Calculated properties

A Ga atom (bonded to 4 O; 3.62 Å from the defect) at an O vacancy holding one H (charge -1; as H on metal; the missing O was bonded to 3 In and 1 Zn; nearest metals In at 1.7 Å, Zn at 1.7 Å, In at 2.1 Å, In at 2.5 Å and Ga at 3.6 Å) in amorphous-phase InGaZnO₄ was studied in LAK on r2SCAN geometries (remark: such values missed their lab check; a learned potential made the glass; it may ionize in a larger cell; metals trap two of the electrons, and in HSE06 such forms are almost never as stable as charge +1), where its quadrupole interaction constant C_Q of the ⁷¹Ga nucleus equals -13.8 MHz.
Within DFT (r2SCAN), a Ga atom (bonded to 4 O; 2.56 Å from the defect) at interstitial H (charge -1; as a hydroxyl; nearest metals Ga at 2.3 Å, Ga at 2.6 Å, In at 2.6 Å, Ga at 2.7 Å and In at 2.7 Å) in amorphous InGaO_x (In/Ga = 1/1) (remark: such values missed their lab check; a learned potential made the glass; metals trap two of the electrons, and in HSE06 such forms are almost never as stable as charge +1; includes a lasting rearrangement of the glass) is found to have a quadrupole interaction constant C_Q of the ⁷¹Ga nucleus of -15.1 MHz and an electric-field-gradient (EFG) asymmetry η of 0.55.
A Ga atom (bonded to 4 O at 1.85 to 1.91 Å) in amorphous Ga-Zn oxide (Ga:Zn = 2:1) (defect-free, quenched sample 7) was studied in HSE06 on r2SCAN geometries (remark: such values missed their lab check; a learned potential made the glass), where its quadrupole interaction constant C_Q of the ⁷¹Ga nucleus equals -13.8 MHz.
A Ga atom (bonded to 4 O; 3.87 Å from the defect) at interstitial H (charge -1; as a hydroxyl; nearest metals Ga at 2.4 Å, In at 2.8 Å, Ga at 2.9 Å, Ga at 3.1 Å and Ga at 3.4 Å) in amorphous InGaO_x (In/Ga = 1/2) was studied in LAK on r2SCAN geometries (remark: such values missed their lab check; a learned potential made the glass; metals trap two of the electrons, and in HSE06 such forms are almost never as stable as charge +1), where its quadrupole interaction constant C_Q of the ⁷¹Ga nucleus equals -31.2 MHz.
A Ga atom (bonded to 4 O; 3.99 Å from the defect) at interstitial H (charge +1; as a hydroxyl; nearest metals Ga at 2.6 Å, In at 2.7 Å, In at 2.7 Å, Zn at 3.2 Å and Ga at 3.2 Å) in amorphous In-Ga-Zn oxide (In:Ga:Zn = 2:3:1) was studied in HSE06 on r2SCAN geometries (remark: such values missed their lab check; a learned potential made the glass; includes a lasting rearrangement of the glass), where its quadrupole interaction constant C_Q of the ⁷¹Ga nucleus equals -12.2 MHz.
Within HSE06 on r2SCAN geometries, a Ga atom (bonded to 5 O; 4.00 Å from the defect) at an O vacancy holding one H (charge -1; as H on metal; the missing O was bonded to 3 Ga; nearest metals Ga at 1.6 Å, Ga at 1.9 Å, Ga at 2.1 Å, Ga at 3.2 Å and Ga at 3.4 Å) in amorphous-phase Ga₂O₃ (remark: such values missed their lab check; a learned potential made the glass; metals trap two of the electrons) is found to have a quadrupole interaction constant C_Q of the ⁷¹Ga nucleus of -11.3 MHz.
Within HSE06 on r2SCAN geometries, a Ga atom (with a share of the trapped electrons; neighbours O at 1.83, 1.87 and 1.89 Å; nearest metal Ga at 2.32 Å; 4.73 Å from the defect) at an O vacancy holding one H (charge -1; as H on metal; the missing O was bonded to 3 Ga; nearest metals Ga at 1.8 Å, Ga at 1.8 Å, Ga at 2.5 Å, Ga at 3.4 Å and Ga at 3.7 Å) in amorphous GaZnO_x (Ga/Zn = 5/1) (remark: such values missed their lab check; a learned potential made the glass; metals trap two of the electrons) is found to have a quadrupole interaction constant C_Q of the ⁷¹Ga nucleus of -25.4 MHz and an electric-field-gradient (EFG) asymmetry η of 0.10.
A Ga atom (bonded to 4 O; 2.82 Å from the defect) at interstitial H (charge -1; as H on metal; nearest metals Ga at 1.6 Å, Ga at 2.5 Å, Zn at 2.7 Å, Ga at 2.8 Å and Zn at 3.0 Å) in amorphous GaZnO_x (Ga/Zn = 1/1) was studied in LAK on r2SCAN geometries (remark: such values missed their lab check; a learned potential made the glass; usually not the lowest form at this charge; includes a lasting rearrangement of the glass), where its quadrupole interaction constant C_Q of the ⁷¹Ga nucleus equals -35.4 MHz.
Within DFT (r2SCAN), a Ga atom (bonded to 4 O; 3.52 Å from the defect) at an O vacancy holding one H (charge +1; as H on metal; the missing O was bonded to 1 In, 1 Ga and 1 Zn; nearest metals Ga at 2.1 Å, Zn at 2.1 Å, In at 2.7 Å, Ga at 2.7 Å and Zn at 3.1 Å) in In-Ga-Zn oxide (amorphous, 1:4:1 metal atomic ratio) (remark: such values missed their lab check; a learned potential made the glass) is found to have a quadrupole interaction constant C_Q of the ⁷¹Ga nucleus of -17.3 MHz and an electric-field-gradient (EFG) asymmetry η of 0.47.
A Ga atom (bonded to 4 O; 3.19 Å from the defect) at an O vacancy (charge +2; the missing O was bonded to 4 Ga; nearest metals Ga at 2.1 Å, Ga at 2.3 Å, Ga at 2.4 Å, Ga at 2.7 Å and Ga at 3.1 Å) in amorphous InGaO_x (In/Ga = 1/5) was studied in DFT (r2SCAN) (remark: such values missed their lab check; a learned potential made the glass; includes a lasting rearrangement of the glass; the sign means little, as η is near 1), where its quadrupole interaction constant C_Q of the ⁷¹Ga nucleus equals 20.5 MHz and its electric-field-gradient (EFG) asymmetry η equals 0.96.
Within DFT (r2SCAN), a Ga atom (bonded to 5 O; 3.64 Å from the defect) at an O vacancy (charge 0; the missing O was bonded to 1 Ga and 2 Zn; nearest metals Ga at 1.5 Å, Zn at 1.5 Å, Zn at 2.1 Å, Ga at 3.2 Å and Zn at 3.4 Å) in amorphous GaZnO_x (Ga/Zn = 1/2) (remark: such values missed their lab check; a learned potential made the glass; the sign means little, as η is near 1) is found to have a quadrupole interaction constant C_Q of the ⁷¹Ga nucleus of -9.0 MHz and an electric-field-gradient (EFG) asymmetry η of 0.98.